Simulation summary

Cd₄Ta₃SbO₁₄ in Pmma, No. 51 by r2SCAN meta-GGA -> heat of formation -2.3 eV per atom
LiCa₃Zn(PO₄)₃ in Cc, No. 9 by r2SCAN meta-GGA -> heat of formation -2.8 eV per atom
Ba₃Sc₂WO₉ in P3̄m1, No. 164 by HSE06 hybrid DFT -> heat of formation -3.1 eV per atom
CsTiTa₂S₆ in P6̄2m, No. 189 by r2SCAN meta-GGA -> heat of formation -1.4 eV per atom
PbCd16Ge15N32 in P1 by r²SCANh -> heat of formation -0.1 eV per atom
Li₅Zn₂N₃ in R3m, No. 160 by r2SCAN meta-GGA -> heat of formation -0.4 eV per atom
RbKNa₂Bi₂Si₂O₇(CO₃)₂ in P2, No. 3 by r²SCAN+rVV10 -> heat of formation -2.1 eV per atom
Ba3InAs3 in Pnma by r2SCAN meta-GGA -> heat of formation -1.2 eV per atom
NiRu₃Pt₃ in Pnma, No. 62 by r2SCAN meta-GGA -> heat of formation 0.0 eV per atom
TiPd₂Zn in Fm3̄m, No. 225 by r2SCAN meta-GGA -> heat of formation -0.6 eV per atom
Zn2BeTe3 in Cc by r²SCAN+rVV10 -> heat of formation -0.5 eV per atom
ordered Sc₂AgGa₀.₅Al₀.₅ in P4/mmm, No. 123 by r2SCAN meta-GGA -> heat of formation -0.4 eV per atom